compound & space group & case & theory & result \\
\hline
TaIrO4 & Pmn21, no. 31 & - & MACE-MPA-0 (machine-learned potential) & volume 11.6 Å³/atom \\
Ba3Au2Zn2P4 & P-3m1, no. 164 & - & HSE03 & density of states within about 0.4 eV of the Fermi level 0.114 states/eV per atom \\
BeFe2Si & P4/mmm, no. 123 & - & r²SCAN & density of states within about 0.2 eV of the Fermi level 0.731 states/eV per atom; mean Fermi velocity 3.580 10⁵ m/s; spin polarisation near the Fermi level -72.46 %; largest spin moment on one atom 0.739 μB; Poisson's ratio (Hill average) 0.277; longitudinal speed of sound in a polycrystal 7.817 km/s \\
InAl5P2As4 & P3m1, no. 156 & external pressure of 1.5 GPa & HSE & calculated smallest direct gap 2.009 eV; hole mass (harmonic mean over directions) 0.311 m_e \\
Ni7Pt2 & P-31m, no. 162 & - & LDA & density of states within about 0.2 eV of the Fermi level 1.709 states/eV per atom; spin polarisation near the Fermi level -71.33 %; largest spin moment on one atom 0.674 μB \\
VWRu2Ni4Si10 & C2, no. 5 & - & OFR2 & calculated band gap 0.00 eV \\
Pb2AlNbO6 & Fm-3m & +2.4% uniaxial strain along [110] & r²SCAN & volume 12.2 Å³/atom \\
Li8Pb & I4/mmm, no. 139 & lattice parameters set to Li8Ge values & LDA & density of states within about 0.2 eV of the Fermi level 0.373 states/eV per atom \\